DFT results

gas-phase dissociation V(NMe2)3⁻ → V(NMe2)2⁻ + NMe2 | ωB97M-V//ωB97X-D3(BJ) (remark: not checked against measurements; a ground state's spin is unsure) | dissociation energy D_0 3.37 eV
clean TiN(100), reaction HfCp2Cl2 → C10H9Cl2Hf* + H* (by C-H scission, with the H going to the surface's N; HfCp2Cl2 = dichlorobis(cyclopentadienyl)hafnium), supercell area 1.16 nm², p_gas = 10 Pa | transition-state theory on rev-vdW-DF2//r2SCAN+rVV10 (remark: this method missed its lab check on sticking probabilities; with estimated vibrations) | lg(k/s⁻¹) for the reaction starting from the adsorbed state, 250 °C 4.9
zinc-doped tetragonal ZrO2 (space group P42/nmc) with Zn on 6.25% of its cation sites and compensating vacancies on 3.12% of its O sites, zero external stress, random alloy modelled by one Zr30Zn2O62 SQS | DFT-r2SCAN (remark: not checked against measurements) | short lattice constant of the pseudocubic cell 5.093 Å | length of the middle pseudocubic axis 5.099 Å | long-axis lattice parameter of the pseudocubic cell 5.198 Å
α-quartz silicon(IV) oxide, P-O pair (P_Si–O_i), charge +1, C1 symmetry, atom: the defect's O, with 1 O and 1 P as neighbours | DFT-r2SCAN | highest single-atom vibrational wavenumber with all other atoms frozen 840 1/cm | Einstein wavenumber along the intermediate principal axis (all other atoms fixed) 654 1/cm | lowest vibrational wavenumber from the single-atom partial Hessian (all other atoms frozen) 318 1/cm
YAl3N4 (yttrium aluminum nitride) (Cm), C substitutional on N (C_N), chemically ordered alloy, host site 2a with 2 Al/2 Y coordination, d_avg = 1.99 Å | DFT-HSE06 (remark: not checked against measurements) | PL band width W(300 K) for hole capture by the -1 state 0.50 eV
divanadium nitride (P-31m), vacancy-assisted Al migration, substituting for V, as a complex with a vacant V site | DFT-r2SCAN | net atomic charge of Al from Bader analysis, lowest-energy state 1.74 e | magnetic moment of Al in the lowest-energy state 0.0 μ_B | defect-induced volume change upon relaxation, lowest-energy state -2.0 Å3 | d_min(Al-N) in the lowest-energy configuration 1.96 Å
YAu3 (Pmmn), r2SCAN structure, axes a < c < b | DFT-r2SCAN | areal ballistic conductance for transport normal to the (111) plane 0.453 ×10¹⁵ S/m²
the gas-phase dissociation SiF3I → SiF3 + I | ωB97M-V//ωB97X-D3(BJ) (remark: not checked against measurements) | BDE at 0 K 3.38 eV